DFT results

Within LDA, a neutral vacant aluminum site (Va_Al) (next to 4 As) in Al3As2Sb (P6_3mc, #186) (cell size N_atoms = 48) (remark: doubtful: the moment doesn't fit the electron count, so bands are partly filled on this k-mesh) is found to have a net spin moment of the cell of 0.776 μB and a largest spin moment on one atom of 0.357 μB.

IrCo2AgAl4 (R-3m, #166) was studied in r²SCAN, where its density of states within about 0.2 eV of the Fermi level equals 0.658 states/eV per atom.

LaTl2BiSe4 (P2/m, #10) was studied in SOGGA11, where its volume equals 30.8 Å³ per atom.

Within HSE, silicon replacing phosphorus (Si_P) in In2Al3PAs4 (P1, #1) (on 1 of 4 sublattice sites) (remark: doubtful: it includes the strain energy of another functional's geometry) is found to have a substitution energy of 2.58 eV.

A neutral aluminum-on-yttrium antisite (Al_Y) (next to 6 O) in YAlCO (R-3m, #166) (cell size N_atoms = 32) was studied in r²SCAN, where its mean outward shift of the defect site's first shell of neighbours equals -0.246 Å and its largest shift of a host atom equals 0.254 Å.

the (110) Rb2TeSe2 surface (Cmc2_1, #36) (slab thickness = 12.7 Å) was studied in HSE, where its mean distance to the nearest neighbour equals 2.932 Å, its distance between the film's outermost nuclei equals 12.28 Å and its shortest distance between two atoms equals 2.522 Å.

A (110)-oriented film of TiNbVIr (thickness ~13 Å, Co replacing the outermost Ir atoms) was studied in HSE, where its work function equals 4.30 eV.

Germanium replacing gold (Ge_Au) in CuAuO2 (I4_122, #98) (on 1 of 8 sublattice sites) was studied in LDA (remark: doubtful: it includes the strain energy of another functional's geometry), where its substitution energy equals -2.07 eV.

Within MEAM (force field), the (100) Mn3Fe surface (I4/mmm, #139) (slab thickness = 8.7 Å) is found to have a surface energy of 1.76 J/m².

Rhenium replacing zinc (Re_Zn) (site 2 of 2) in Zn3V2O8 (Cmce, #64) (on 1 of 6 sublattice sites) was studied in r²SCAN, where its net spin moment of the cell equals 0.989 μB and its largest spin moment on one atom equals 0.224 μB.

Within r2SCAN+rVV10, the (10-10) WCr2 surface (P6_3/mmc, #194) (slab thickness = 12.4 Å) is found to have a work function of 4.57 eV.

Mg4Cu5Zn (P4/mmm, #123) was studied in GGA-PBEsol (remark: without LO-TO splitting), where its top optical phonon equals 287 cm⁻¹.

Within PET-OMat-S (machine-learned potential), CaYS2 (P4/mmm, #123) is found to have a shear modulus (Hill average) of 47.58 GPa, a Young's modulus (Hill average) of 117.8 GPa, an elastic constant C11 of 131.3 GPa, an elastic constant C12 of 70.90 GPa, an elastic constant C13 of 22.77 GPa and an elastic constant C33 of 178.8 GPa.

Within GGA-PBEsol, a (100)-oriented film of GdVO4 (~7 Å thick) is found to have a net moment of 1.17 μB per atom.

MnCd15As32 (I222, #23) was studied in HSE, where its theoretical widest gap near the Fermi level equals 0.936 eV, its theoretical gap between filled and empty levels equals 0.936 eV and its largest spin moment on one atom equals 4.611 μB.

Ra2ZnBi2 (Ibam, #72) was studied in GGA-PBEsol, where its lowest optical phonon at the zone centre (negative if imaginary) equals 37.97 cm⁻¹.